First-principles data

| Compound | System | Theory | Remark | Initial-state ΔBE(O 1s) vs. the O mean in the defect-free film [eV] | Defect-induced initial-state shift in the O 1s binding energy of the same atom [eV] |
|---|---|---|---|---|---|
| amorphous InGaZnO4 (cooled at 3 K/ps) | O atom (bonded to 1 In and 2 Ga; 2.84 Å from the defect) at an O vacancy (charge +2; the missing O was bonded to 2 In, 1 Ga and 1 Zn; nearest metals In at 2.0 Å, Zn at 2.1 Å, Ga at 2.3 Å, In at 2.8 Å and In at 2.8 Å) | r2SCAN | not checked against measurements; a learned potential made the glass; includes a lasting rearrangement of the glass; without the cell's charged background, about 0.2 eV higher per unit of positive charge; with the core hole its sign may differ | 0.47 | 0.33 |